Within ωB97M-V//r²SCAN+rVV10, the etch step (*Si)2(*SiH)GeH + H2O(g) → (*Si)2GeH(OH) + *SiH2 (H2O breaking the Ge-Si dimer bond) on Si0.5Ge0.5(100)-(2×1), with one H on each dimer atom (at a site where one Ge atom starts bonded to H at 1.54, Si at 2.40, Si at 2.41, Si at 2.44 Å, 1.22 nm² cell) (remark: not checked against measurements; one random arrangement of the alloy) is found to have an adsorption energy before reaction (negative if bound) of -0.27 eV and a reaction energy (from the separated reactants to the product) of -0.05 eV.